Calculated properties

compound & space group & case & theory & remark & result & observed \\
\hline
NiAs-type aluminium arsenide & P6$_{3}$/mmc & - & PET-OMat-S (machine-learned potential) & - & minimum optical phonon frequency ω$_{min}$ at the Γ point (imaginary modes negative) 140.1 cm-1 & - \\
cubic Cs$_{3}$CrO$_{3}$ & P2$_{1}$3 & - & DFT (r2SCAN) & - & magnetic moment per atom 0.43 μB/atom & - \\
trigonal yttrium(III) iodide & P$\bar{3}$1m & - & PBE+D3(BJ) & - & D$_{calc}$ 4.729 g cm⁻³; average nearest-neighbor distance ⟨d$_{NN}$⟩ 3.018 Å; length of lattice vector a 7.423 Å; c 6.910 Å; avg. NN distance at the Y site (6 neighbors) 3.018 Å & YI3 (trigonal, R-3): density = 4.62 g/cm³ \\
rhombohedral Nb$_{3}$Mo$_{3}$CuAl & R3 & - & MACE-MPA-0 (machine-learned potential) & without LO-TO splitting & highest Γ-point phonon frequency 280 cm-1 & - \\
trigonal Cd$_{4}$Hg$_{2}$SSe$_{5}$ & P3m1 & - & Stillinger-Weber (force field) & - & C44 24.93 GPa; Poisson's ratio (Hill) 0.282; speed of sound (longitudinal, polycrystalline) 3.760 km s⁻¹; aggregate shear-wave velocity V$_{S}$ 2.071 km s⁻¹; Debye temperature derived from elastic moduli 228.1 K & - \\
tetragonal RbAgO & P4/nmm & - & revPBE+D3(BJ) & - & ΔE$_{f}$ -0.20 eV atom⁻¹ & - \\
orthorhombic Co$_{2}$NiCu$_{2}$ & Imm2 & +1% biaxial (010) strain at constant perpendicular cell length & EAM (force field) & - & strain energy 2.338 meV atom⁻¹; half-trace of the in-plane stress tensor (compression negative) 3.188 GPa & - \\
Hf3ZrO8 & P1 & +0.5% biaxial strain in the (001) plane & DFT (PBEsol) & - & length of lattice vector a 5.037 Å; b 5.059 Å; c 5.199 Å; D$_{calc}$ 9.457 g cm⁻³; average nearest-neighbor distance ⟨d$_{NN}$⟩ 2.062 Å; shortest Hf–neighbor distance in the first coordination shell 2.029 Å & - \\
orthorhombic BaSrPb$_{2}$O$_{6}$ & Imm2 & +3% [100]/[010] shear strain & WC & - & harmonic mean of the directional hole effective masses 2.073 mₑ; strain energy 1.187 meV atom⁻¹; shear stress σ$_{s}$ 0.829 GPa & - \\
tetragonal In$_{2}$AlSbAs$_{2}$ & I$\bar{4}$m2 & - & PET-MAD-S 1.6 (machine-learned potential) & - & ΔE$_{f}$ -0.37 eV atom⁻¹ & - \\
Cd4HgTe5 & R3m & - & r²SCAN+D4 & doubtful: it includes the strain energy of another functional's geometry & ΔE$_{f}$ -0.46 eV atom⁻¹ & - \\
monoclinic Sn$_{3}$CdO$_{4}$ & Cm & fixed Sn$_{3}$GeO$_{4}$ cell & PBE0 & - & calculated bandgap energy 2.22 eV & - \\
trigonal tin(IV) nitride & P31c & - & hybrid DFT (HSE06) & - & calculated lowest direct bandgap 1.563 eV & Sn3N4 (γ, spinel, Fd-3m): band gap = 1.55 eV \\
nitratine (nitrate of soda) & R$\bar{3}$c & under biaxial strain of +0.75% in the (0001) plane & DFT (PBEsol) & - & minimum optical phonon frequency ω$_{min}$ at the Γ point (imaginary modes negative) 69.26 cm-1; average electronic part of the relative permittivity 2.277; directionally averaged long-wavelength refractive index 1.509; n$_{e}$ − n$_{o}$ -0.231 & unstrained NaNO3 (nitratine, R-3c): refractive index = 1.5 (at 589 nm, mean refractive index); unstrained NaNO3 (soda-niter, R-3c): size of the birefringence = 0.251 (single crystal, at 589 nm) \\
cubic Ag$_{2}$CoAl & Fm$\bar{3}$m & - & PET-OMat-S (machine-learned potential) & - & atomic volume 15.1 A^3/atom & - \\
trigonal TiSiC$_{2}$ & P3m1 & - & DFT (PBEsol) & - & bulk elastic modulus 192 GPa & - \\